{"formula": "Sr adatom on suspended single-layer 1H-MoS₂ with a single Re_Mo substitution", "xc": "r²SCAN+rVV10", "remark": "this method missed its lab check", "binding energy (at its deepest site, against the free atom, positive if bound) [eV]": 2.14, "energy relative to the free atom (at the transition state for passing through) [eV]": 5.62, "energy relative to bulk Sr (at its deepest site) [eV]": -0.16, "energy relative to bulk Sr (at the transition state for passing through) [eV]": 7.59, "energy relative to an adatom on the pristine sheet (at its deepest site) [eV]": -0.38, "energy relative to an adatom on the pristine sheet (at the transition state for passing through) [eV]": 7.37}
{"formula": "nickel monosilicide (NiSi)", "sg": "No. 62", "case": "interstitial H paired with C sitting off-centre in the Ni vacancy, MnP prototype, 96-site cell, d = 2.28 Å, non-overlapping host neighbour shells, C neighbours: 4 Si + 1 Ni, H neighbours: 2 Ni + 1 Si", "xc": "r2SCAN", "remark": "not checked against measurements; may include binding to the vacancy beside C; the interaction reaches far, so further shells and periodic images may matter", "binding energy (positive if they attract) [eV]": 0.318}
{"formula": "Ru", "sg": "P63/mmc", "case": "Cu-H pair (Cu on Ru's site and interstitial H), 96-site supercell, 3.56 Å apart, sharing 2 host neighbours, H beside 6 Ru", "xc": "PBEsol on rescaled r²SCAN geometries", "remark": "not checked against measurements", "binding energy (positive if they attract) [eV]": -0.005}
{"formula": "aluminium (Al)", "sg": "No. 225", "case": "Ti_Al–F_Al pair (with F off-center), separated by 4.97 Å, their lattice sites by 3.99 Å, no host atom adjacent to both, 3 Al around F, 108-site supercell", "xc": "PBEsol on rescaled r²SCAN geometries", "remark": "the same calculation in r2SCAN missed its lab check on indium's pairs in Cu and Ag; may include binding to the vacancy beside F; the interaction reaches far, so further shells and periodic images may matter; may not be converged with the k-mesh", "binding energy (positive if they attract) [eV]": 0.086}
{"formula": "single Sb adatom on a free-standing pristine 1T-ZrS₂ monolayer", "xc": "r²SCAN+rVV10", "remark": "this method missed its lab check; may not be converged", "binding energy (at its deepest site, against the free atom, positive if bound) [eV]": 0.55}
{"formula": "one F atom on free-standing graphene with a six-atom hole (one ring) whose 6 rim atoms are replaced by N", "xc": "r²SCAN+rVV10", "remark": "barely checked against measurements", "binding energy (at its deepest site, against the free atom, positive if bound) [eV]": 1.57, "energy relative to ½ F2 (at its deepest site) [eV]": -0.73, "energy relative to an adatom on the pristine sheet (at its deepest site) [eV]": -0.06}
{"formula": "Mo", "sg": "Im-3m", "case": "Ta-O pair (Ta on Mo's site and interstitial O), 108-site supercell, 3.76 Å apart, sharing no host neighbours, O beside 4 Mo", "xc": "PBEsol on rescaled r²SCAN geometries", "remark": "not checked against measurements", "binding energy (positive if they attract) [eV]": 0.039}
{"formula": "one Se atom on free-standing monolayer 1H-WS2 with two S vacancies, one in each face and as close as they can be", "xc": "r²SCAN+rVV10", "remark": "barely checked against measurements", "binding energy (at its deepest site, against the free atom, positive if bound) [eV]": 5.05, "energy relative to an adatom on the pristine sheet (at its deepest site) [eV]": -3.70}
{"formula": "isolated Ta atom on suspended defect-free single-layer 2H-MoS₂, strained 4% biaxially in tension", "xc": "rev-vdW-DF2 on r²SCAN+rVV10 geometries", "remark": "the same calculation in r2SCAN+rVV10 missed its lab check", "binding energy (at its deepest site, against the free atom, positive if bound) [eV]": 5.38}
{"formula": "isolated Cs atom on substrate-free 1H-MoSe₂ single layer with two side-by-side through-thickness Se divacancies", "xc": "HSE06+rVV10 on r²SCAN+rVV10 geometries", "remark": "the same calculation in r2SCAN+rVV10 missed its lab check", "binding energy (at its deepest site, against the free atom, positive if bound) [eV]": 3.47, "energy relative to the free atom (at the transition state for passing through) [eV]": -1.23, "energy relative to an adatom on the pristine sheet (at its deepest site) [eV]": -1.65, "energy relative to an adatom on the pristine sheet (at the transition state for passing through) [eV]": 0.59}
{"formula": "single Na atom on free-standing graphene with a V_C monovacancy, 4% biaxial tensile strain", "xc": "r²SCAN+rVV10", "remark": "this method missed its lab check", "binding energy (at its deepest site, against the free atom, positive if bound) [eV]": 2.34, "energy relative to the free atom (at the transition state for passing through) [eV]": 1.59, "energy relative to bulk Na (at its deepest site) [eV]": -1.21, "energy relative to bulk Na (at the transition state for passing through) [eV]": 2.73, "energy relative to an adatom on the pristine sheet (at its deepest site) [eV]": -1.02, "energy relative to an adatom on the pristine sheet (at the transition state for passing through) [eV]": 2.91}
{"formula": "copper (Cu)", "sg": "No. 225", "case": "substitutional-interstitial Ir-C pair (Ir on the Cu site), 108-site cell, d_pair = 4.08 Å, 1 host neighbor in common, CN(C–Cu) = 6", "xc": "PBEsol on rescaled r²SCAN geometries", "remark": "not checked against measurements; may not be converged with the k-mesh", "binding energy (positive if they attract) [eV]": 0.003}
{"formula": "copper dialuminide (CuAl₂)", "sg": "No. 140", "case": "substitutional-interstitial Si-O pair (Si on the Cu site), θ-phase supercell with 96 lattice sites", "xc": "RPBE on rescaled r²SCAN geometries", "remark": "not checked against measurements; the lone Si has another site of nearly the same energy", "binding energy (of the most stable configuration found, positive if they attract) [eV]": -0.004}
{"formula": "single Ga adatom on a free-standing pristine 1T-PtS₂ monolayer", "xc": "rev-vdW-DF2 on r²SCAN+rVV10 geometries", "remark": "the same calculation in r2SCAN+rVV10 missed its lab check; at its deepest site the atom has taken the place of one Pt, which it pushed off", "binding energy (at its deepest site, against the free atom, positive if bound) [eV]": 2.55}
{"formula": "one S atom on freestanding graphene perforated by a six-carbon, single-hexagon pore", "xc": "rev-vdW-DF2 on r²SCAN+rVV10 geometries", "remark": "barely checked against measurements", "binding energy (at its deepest site, against the free atom, positive if bound) [eV]": 7.71, "energy relative to an adatom on the pristine sheet (at its deepest site) [eV]": -6.87}
{"formula": "single Pb atom on unsupported 1H-phase WS₂ monolayer with one substitutional O at an upper-face S site", "xc": "r²SCAN+rVV10", "remark": "this method missed its lab check", "binding energy (at its deepest site, against the free atom, positive if bound) [eV]": 1.03, "energy relative to the free atom (at the transition state for passing through) [eV]": 7.06, "energy relative to bulk Pb (at its deepest site) [eV]": 2.07, "energy relative to bulk Pb (at the transition state for passing through) [eV]": 10.17, "energy relative to an adatom on the pristine sheet (at its deepest site) [eV]": -0.08, "energy relative to an adatom on the pristine sheet (at the transition state for passing through) [eV]": 8.01}
{"formula": "one H atom on free-standing graphene with a four-atom hole (one C and its three neighbours)", "xc": "rev-vdW-DF2 on r²SCAN+rVV10 geometries", "remark": "barely checked against measurements", "binding energy (at its deepest site, against the free atom, positive if bound) [eV]": 2.74, "energy relative to ½ H2 (at its deepest site) [eV]": -0.32, "energy relative to an adatom on the pristine sheet (at its deepest site) [eV]": -1.80}
{"formula": "one O atom on freestanding graphene perforated by a six-carbon, single-hexagon pore", "xc": "RPBE-D3(0) on r²SCAN+rVV10 geometries", "remark": "barely checked against measurements; a lower site may be missing", "binding energy (at its deepest site, against the free atom, positive if bound) [eV]": 7.29, "energy relative to ½ O2 (at its deepest site) [eV]": -4.40, "energy relative to an adatom on the pristine sheet (at its deepest site) [eV]": -5.47}
{"formula": "wolfram (W)", "sg": "No. 229", "case": "interstitial O-O pair, periodic simulation cell of 108 sites", "xc": "PBEsol on rescaled r²SCAN geometries", "remark": "not checked against measurements; the interaction reaches far, so further shells and periodic images may matter", "binding energy (of the most stable configuration found, positive if they attract) [eV]": 1.252}
{"formula": "one tin atom on an unsupported 1H-phase MoTe₂ monolayer with one tellurium vacancy on the upper side", "xc": "RPBE on r²SCAN+rVV10 geometries", "remark": "the same calculation in r2SCAN+rVV10 missed its lab check", "binding energy (at its deepest site, against the free atom, positive if bound) [eV]": 2.90, "energy relative to the free atom (at the transition state for passing through) [eV]": 1.36, "energy relative to an adatom on the pristine sheet (at its deepest site) [eV]": -2.20, "energy relative to an adatom on the pristine sheet (at the transition state for passing through) [eV]": 2.06}
{"formula": "one selenium atom on suspended defect-free monolayer 1H-MoS₂", "xc": "r²SCAN+rVV10", "remark": "barely checked against measurements", "binding energy (at its deepest site, against the free atom, positive if bound) [eV]": 1.51}
{"formula": "Nb", "sg": "Im-3m", "case": "Ta-O pair (Ta on Nb's site and interstitial O), 108-site supercell, 2.04 Å apart, sharing 4 host neighbours, O beside 5 Nb", "xc": "PBEsol on rescaled r²SCAN geometries", "remark": "not checked against measurements", "binding energy (positive if they attract) [eV]": -0.036}